According to PET-MAD-S 1.6 (machine-learned potential), the neutral carbon self-interstitial (C_i) in Ti5NbCN5 in #156 (48-atom cell, chemical potentials of the pure elements) has an E_f of 7.4 eV. According to DFT-HSE06, Ni substituting for Pd (next to 4 Cu, 5 Pd and 3 Y) in Y2Pd5Cu5 in Pmmm (1 in 10) has an energy of substitution of 1.0 eV. At the DFT-HSE06 level, a neutral oxygen vacancy (V_O) (site 1 of 3) in magnesium zinc oxide (Mg4Zn3O7) in #146 (calculated in a cell of 28 atoms) shows a theoretical width of the largest electronic gap close to E_F of 3.569 eV and a theoretical HOMO-LUMO energy gap ΔE_HL of 3.569 eV. At the DFT-r2SCAN level, intermetallic Ag7Cu in #2 shows a lattice parameter a of 4.935 Å, a unit-cell parameter b of 4.968 Å and a cell parameter along the c axis of 5.771 Å.